Simulation summary

Sn_In defect near the interface between amorphous HfO$_2$ and the amorphous In$_2$O$_3$ beneath it, 3.0 Å into the a-In$_2$O$_3$ from interface 1 by HISS (remark: one site in one model; shallow levels aren't counted; includes a wider rearrangement of the stack) => thermodynamically stable charge state with E$_F$ at the valence band maximum of amorphous In$_2$O$_3$ 3 e, stable charge state at the CBM of amorphous In$_2$O$_3$ 1 e